DFT results

Within r2SCAN, monoclinic BeGaSiN3 (Cc) is found to have a calculated energy band gap of 4.68 eV.
Within HSE06, Cd substituting for Bi in Pd3Bi2MnO8 (P-1) (1 in 4) is found to have a DOS within ~0.4 eV of E_F of 0.032 states/eV per atom, a spin polarization near E_F of 11.47 %, a net spin magnetisation per cell of 5 Bohr magnetons and a maximum local spin moment of 2.810 Bohr magnetons.
Within PBEsol, a Sn_Ga center in trigonal SrGaSiH (P3m1) (substitution level 1/9) (remark: doubtful) is found to have a substitution energy E_sub of 1.15 eV.
A neutral Se vacancy (next to 4 Cd) in Cd4HgS2Se3 (Cm) (30-atom cell) was studied in HSE06, where its calculated largest E_g near the Fermi energy equals 1.153 eV and its calculated E_gap (HOMO-LUMO) equals 1.153 eV.